Task: estimate the r2SCAN result for FeReP (space group No. 62).
Answer: colour CIELAB (L*) 81, colour CIELAB (a*) -1, colour CIELAB (b*) 5 and colour CIELAB (C*) 5